DFT results

vitreous LaAlO3, one H2 molecule, at one cell's bottleneck, in a ring of 2 Al, 2 La and 4 O atoms, centred 1.13 Å from the nearest atom of the undisturbed glass, closest contact H to O 1.87 Å; r2SCAN+rVV10 (remark: a learned potential made the glass; bonds of the glass change; for the intact gas, which may also react with the glass); hop length: 4.5 Å; maximum host-atom displacement between the endpoints of the migration step: 0.3 Å; diffusion barrier of that individual hop from its less stable site, with coarser settings: 0.59 eV; activation energy for that single hop out of the deeper well (coarser computational settings): 1.21 eV